{"compound": "Ga4Mg7", "space_group": "P-6m2, #187", "system": "Sn_Ga (11-fold site), 1 out of 12", "method": "PET-OMat-S (machine-learned potential)", "substitution energy [eV]": 0.07}
{"compound": "Ge3Sc5", "space_group": "P63/mcm, #193", "system": "Sb_Sc (8-fold site), 1 out of 20", "method": "PET-OMat-S (machine-learned potential)", "substitution energy [eV]": 2.09}
{"compound": "CoGaGeRu", "space_group": "F-43m, #216", "system": "Si_Ga, 1 out of 8", "method": "GGA-PBEsol", "substitution energy [eV]": -0.29}
{"compound": "ordered Hg0.5Zn0.5Se", "space_group": "P-4m2, #115", "system": "As_Se, 1 out of 16", "method": "GGA-PBEsol", "substitution energy [eV]": 1.44}